First-principles data

Task: estimate the r2SCAN result for Al3 Mn1 (P-1, #2).
Answer: net magnetic moment 0.00 μB per atom

Q: What does vdW-DF3-opt2 give for B1 Nd1 (Cmcm, #63) (remark: 4f moments left out)?
A: The net magnetic moment is 0.00 μB per atom.

Q: What does r2SCAN give for copper zinc silicon selenide (Pmn2_1, #31)?
A: The net magnetic moment is 0.00 μB per atom.

Q: What does r2SCAN give for Ca1 Cu9 Si2 (I4_1/amd, #141)?
A: The net magnetic moment is 0.00 μB per atom.

Task: estimate the r2SCAN result for O4 Sn1 Ti1 (P-42_1m, #113).
Answer: net magnetic moment 0.00 μB per atom

Task: estimate the r2SCAN result for Fe4 In1 Mn1 (P-1, #2).
Answer: net magnetic moment 2.41 μB per atom

Q: What does r²SCAN+U give for Cu23 Ni1 O24 (P-1, #2)?
A: The net magnetic moment is 0.02 μB per atom.

Task: estimate the HSE06 result for Li1 O6 Re1 Sr2 (I4/m, #87).
Answer: net magnetic moment 0.00 μB per atom

Task: estimate the r2SCAN result for Ca7 O32 Re1 Sn16 (Cm, #8) (remark: the magnetic order is undecided).
Answer: net magnetic moment 0.02 μB per atom

Q: What does r2SCAN give for Ti3FeAs2 (P-4m2)?
A: The net magnetic moment is 0.00 μB per atom.

Q: What does r²SCAN+rVV10 give for V2C (P-3m1)?
A: The net magnetic moment is 0.00 μB per atom.

Task: estimate the r2SCAN result for Al6 Gd2 Pd1 Si4 (R-3m, #166) (remark: the magnetic order is undecided).
Answer: net magnetic moment 1.10 μB per atom

Q: What does r2SCAN give for B7 Ga24 N32 Os1 (P1, #1) (remark: the magnetic order is undecided)?
A: The net magnetic moment is 0.02 μB per atom.

Q: What does r2SCAN give for Co8 Ni23 Sn1 (P4/mmm, #123) (remark: the magnetic order is undecided)?
A: The net magnetic moment is 0.98 μB per atom.

Task: estimate the PBEsol result for Al1 Ir3 Sc2 (Cmmm, #65).
Answer: net magnetic moment 0.00 μB per atom

Task: estimate the r2SCAN result for La3 S2 Te1 (P-3m1, #164).
Answer: net magnetic moment 0.00 μB per atom